DFT results

Task: estimate the G₀W₀@r2SCAN (with r2SCAN's spin-orbit coupling added) result for PbGe(BO3)2 in R-3.
Answer: calculated minimum direct band gap (G0W0+SOC) 6.48 eV and lowest direct bandgap relative to the fundamental bandgap (one-shot GW with spin-orbit interaction) 0.31 eV

Task: estimate the HSE result for La4Ti3O12 in R-3, no. 148 (remark: without LO-TO splitting).
Answer: highest Γ-point phonon frequency 772 cm^-1

Q: What does HSE give for In2Ga3P3S3 in Pmm2?
A: The calculated smallest direct band-gap energy Eg,dir is 2.16 eV, the calculated SOC-corrected band gap is 2.16 eV, the density ρ is 4.05 g cm⁻³ and the signed distance to the hull of all other phases (positive above) is 21 meV atom⁻¹.

Task: estimate the r2SCAN+rVV10 result for Y3MgZn4 in R-3m, no. 166.
Answer: density ρ 5.44 g cm⁻³, signed distance to the hull of all other phases (positive above) 35 meV atom⁻¹, cohesive energy (E_coh) 3.04 eV/atom and N(EF) 0.53 per eV per atom

Q: What does HSE give for SrCd2As2 in P-3m1, no. 164?
A: The calculated smallest direct band-gap energy Eg,dir is 0.87 eV and the calculated SOC-corrected band gap is 0.76 eV.

Task: estimate the r2SCAN+rVV10 result for the HgSiF6(2-1-16) surface in R-3, no. 148 (remark: perhaps lowered by a distortion).
Answer: γ_surf 0.55 J m⁻²

Task: estimate the r²SCAN result for the trirutile Al2TeO6(101) surface.
Answer: VBM depth below vacuum 7.43 eV

Q: What does optB86b-vdW give for ZrSe2S in P21/m?
A: The density ρ is 5.19 g cm⁻³ and the signed distance to the hull of all other phases (positive above) is -14 meV atom⁻¹.

Task: estimate the r2SCAN+rVV10 result for hexagonal Laves phase HfAl2.
Answer: cell volume per atom 17.0 Å3/atom

Task: estimate the r2SCAN+rVV10 result for SbSeS5 in P1, no. 1.
Answer: cell volume per atom 28.3 Å3/atom

Q: What does r²SCAN give for the (213) surface of Zn8GeSi7Sb16 in I-4 (remark: may be polar)?
A: The γ_surf is 0.69 J m⁻².

Task: estimate the r2SCAN+rVV10 result for Ag2MgGeSe4 in Pc, no. 7.
Answer: calculated smallest direct band-gap energy Eg,dir 1.15 eV

Q: What does r2SCAN+rVV10 give for the CuTaS3(001) surface in Pnma, no. 62?
A: The VBM depth below vacuum is 5.73 eV.

Task: estimate the r2SCAN0 result for Ba15Hf16SnO48 in I4mm, no. 107.
Answer: E_f -3.64 eV/atom

Q: What does r²SCAN give for MgBeSn2P4 in I-4, no. 82?
A: The r2SCAN-calculated ε_inf is 9.18.

Task: estimate the HSE result for La2HfSe5 in Pnma, no. 62.
Answer: calculated smallest direct band-gap energy Eg,dir 1.42 eV